Simulation summary

Task: estimate the MS2 result for B2 YRh [No. 221].
Answer: magnetic moment 0.00 μB per atom